{"compound": "(001)-oriented PdCoY4 surface", "space_group": "C2/c", "system": "film 7.6 angstroms in thickness", "method": "r²SCAN+rVV10", "DOS near E_F (about ±0.2 eV) [states/eV per atom]": 0.945}
{"compound": "Al4B3As7", "space_group": "Imm2", "system": "silicon atom occupying a boron lattice site (Si_B) (site 2 of 2), sublattice concentration 1/6", "method": "r²SCAN+D3(BJ)-ATM", "calculated largest spacing between adjacent energy levels near the Fermi level [eV]": 0.743, "calculated electronic gap between occupied and empty levels [eV]": 0.000}